Calculations on Ca4Pt [P2/m] with r2SCAN meta-GGA yield a K0 of 20 GPa. With GGA-PBEsol, we obtain for TaMoSi2As2 [P4mm] a K0 of 178 GPa. With PET-OMAD-S (machine-learned potential), we obtain for Mg3PtGa3Ge2 [P-62m] a K0 of 78 GPa. With GGA-PBEsol, we obtain for NaKTl2Br4 [Cmmm] a K0 of 20 GPa. With HSE06 hybrid DFT, we obtain for Hf2RhZn [Fm-3m] a K0 of 151 GPa. Calculations on Mg2CdZnSe4 [Cm] with MACE-MPA-0 (machine-learned potential) yield a K0 of 46 GPa. Calculations on TlCd2BO3BrCl [R3] with Hartree-Fock yield a K0 of 25 GPa. Calculations on AgBiSCl2 [Cmcm] with PET-OMAD-S (machine-learned potential) yield a K0 of 46 GPa. With GGA-PBEsol, we obtain for Hg5S2Se2Te [R3m] a K0 of 51 GPa. Calculations on ScY2AlN4 [P2/m] with GGA-PBEsol yield a K0 of 189 GPa. With r2SCAN meta-GGA, we obtain for In4BPSb4 [R3m] a K0 of 52 GPa. Calculations on MoNi2 [Cmcm] with MACE-MPA-0 (machine-learned potential) yield a K0 of 238 GPa.